Calculated properties

crystal & case & functional & DOS near EF (about ±0.2 eV) [states/eV per atom] & bilayer binding energy [J m-2] \\
\hline
TaS2 (tantalum(IV) sulfide) & two-dimensional crystal, double layer, interlayer rotation 180°, S–S eclipsed across the interface & LDA & 0.490 & 0.154 \\